Compound, Symmetry, Case, Theory, Remark, Substitution energy E_sub [eV]
In3Ga5Se5S3, P3m1, "As substituting for Se (site 5 of 5), 1 in 15", r2SCAN+D3(BJ), -, 2.1
In2Ga2AsSb3, #6, "phosphorus substituting for antimony (P(Sb)) (site 3 of 3), 1 out of 12", SevenNet-l3i5 (machine-learned potential), -, -0.4
Zn7S4Te3, R3m, "I substituting for Te (site 1 of 3), 1 in 9", LDA, doubtful: it includes the strain energy of another functional's geometry, 0.7
Ca4PdAg, P4/mcc, "Zn substituting for Pd, 1 in 4", LDA, doubtful: it includes the strain energy of another functional's geometry, 1.1